Ag7In3 intermetallic in C2/m, No. 12 / SevenNet-l3i5 (machine-learned potential) / volume 19.4 Å³/atom
indium gallium aluminum nitride (In6GaAlN8) in P3m1, No. 156, neutral He interstitial (He_i), 32-atom cell, chemical potentials of the pure elements / rev-vdW-DF2 (remark: doubtful: it includes the strain energy of another functional's geometry) / E_f 1.20 eV
MgLaPd intermetallic in P-62m, No. 189, neutral La antisite on the Mg site (LaMg), 27-atom simulation cell / TM / density of states within about 0.4 eV of the Fermi energy 0.778 states/eV per atom
hafnium cobalt germanide (HfCo4Ge6) in I-42m, No. 121, Zn-for-Ge substitution (ZnGe) (site 1 of 2), 1 out of 18 / PET-OMat-S (machine-learned potential) / energy of substitution 0.03 eV
W3Mo8 intermetallic in C2/m, No. 12 / r2SCAN meta-GGA / lattice parameter a 9.981 angstrom / cell length b 3.156 angstrom / lattice parameter c 11.37 angstrom
MgLaCuGa2 in I-4m2, Au substituting for Mg, 1 in 5 / r2SCAN meta-GGA / energy of substitution -0.74 eV
cadmium zinc tin selenide (CdZnSnSe4) in I-4, No. 82, Nb-for-Sn substitution (NbSn), 1 out of 5 / r²SCAN+D3(BJ)-ATM / total spin moment m_s of the cell 1 μB / largest atomic spin magnetic moment 0.639 μB
ordered GaAs0.4Sb0.6 in I-4m2, No. 119 / HSEsol / calculated bandgap 0.64 eV